First-principles data

[MVS] Sn2MgO3 (Pmn21), +2% biaxial strain in the (001) plane (remark: doubtful): refractive index at a wavelength of 589 nm = 2.769
[r²SCAN] ZrTaNb (No. 156), under biaxial strain of -3.6% in the (0001) plane (remark: doubtful: two programs disagree under PBEsol): refractive index at a wavelength of 589 nm = 2.272
[r²SCAN] Nb3W4Mo (No. 123) (remark: doubtful: two programs disagree under PBEsol): refractive index at a wavelength of 589 nm = 3.284, k (589 nm) = 3.487
[PBEsol] MgCd3 (No. 59), same cell size and shape as MgAg3 (remark: doubtful): refractive index at a wavelength of 589 nm = 3.599
[PBEsol] AlBiSe (No. 62) (remark: doubtful): refractive index at a wavelength of 589 nm = 4.851, k (589 nm) = 1.098
[PBEsol] Ga6As3P2Sb (No. 8), uniaxially strained by +3% along [001] (remark: doubtful): refractive index at a wavelength of 589 nm = 4.332, k (589 nm) = 1.579
[MS-B86bl] MgCuSTe (No. 123), 4.5 GPa: refractive index at a wavelength of 589 nm = 1.457, k (589 nm) = 0.931, refractive index at a wavelength of 193 nm = 2.178, k (193 nm) = 1.847
[BEEF-vdW] Au3Ge (No. 59) (remark: doubtful): refractive index at a wavelength of 589 nm = 2.801
[r²SCAN] Au6Al (R-3), at 10 GPa (remark: doubtful): refractive index at a wavelength of 589 nm = 0.900
[r²SCAN] LaIn2BiSe4 (P2/m), +2.4% biaxial strain in the (010) plane (remark: doubtful): refractive index at a wavelength of 589 nm = 4.521, k (589 nm) = 1.301
[PBEsol] NiPt3Si8 (No. 221), under biaxial strain of +2.4% in the (110) plane (remark: doubtful): refractive index at a wavelength of 589 nm = 3.562, k (589 nm) = 2.242
[HSE06] Na2SnSeTe (No. 11): refractive index at a wavelength of 589 nm = 3.138, k (589 nm) = 1.452, refractive index at a wavelength of 193 nm = 1.624, k (193 nm) = 1.613